Q: What does r2SCAN + spin-orbit coupling give for electron transport in alpha-Sr₃(PO₄)₂?
A: The thermopower S with 1e+18 carriers/cm³ at room temperature is -406 μV K⁻¹, the thermopower S with 1e+19 carriers/cm³ at room temperature is -220 μV K⁻¹, the thermopower S with 1e+20 carriers/cm³ at room temperature is -120 μV K⁻¹ and the thermopower S with 1e+21 carriers/cm³ at room temperature is -57 μV K⁻¹.

Q: What does HSE06 + spin-orbit coupling give for electron transport in In(TeO₃)F (P2₁/c, no. 14)?
A: The thermopower S with 1e+18 carriers/cm³ at room temperature is -592 μV K⁻¹, the thermopower S with 1e+19 carriers/cm³ at room temperature is -395 μV K⁻¹, the thermopower S with 1e+20 carriers/cm³ at room temperature is -206 μV K⁻¹ and the thermopower S with 1e+21 carriers/cm³ at room temperature is -56 μV K⁻¹.

Q: What does r2SCAN + spin-orbit coupling give for electron transport in C₈HCsN₄O₂ (P1̄, no. 2) (remark: The electrons are so heavy that they may hop rather than move in bands, which the calculation assumes)?
A: The thermopower S with 1e+18 carriers/cm³ at room temperature is -719 μV K⁻¹, the thermopower S with 1e+19 carriers/cm³ at room temperature is -521 μV K⁻¹, the thermopower S with 1e+20 carriers/cm³ at room temperature is -323 μV K⁻¹ and the thermopower S with 1e+21 carriers/cm³ at room temperature is -127 μV K⁻¹.

Task: estimate the r2SCAN + spin-orbit coupling result for electron transport in B20 RhSi (remark: The undoped crystal's own electrons and holes change the coefficient by 10 μV/K or more up to 10²⁰ per cm³ at 300 K, up to 10²¹ at 600 K and up to 10²¹ at 900 K, and the second set's often at heavier doping and lower temperature too. Those values, of which some even have their sign reversed, hang on the overlap, and on giving electrons and holes the same relaxation time. HSE06 gives these bands no gap).
Answer: thermopower S with 1e+18 carriers/cm³ at room temperature 15 μV K⁻¹, thermopower S with 1e+19 carriers/cm³ at room temperature 15 μV K⁻¹, thermopower S with 1e+20 carriers/cm³ at room temperature 12 μV K⁻¹ and thermopower S with 1e+21 carriers/cm³ at room temperature -22 μV K⁻¹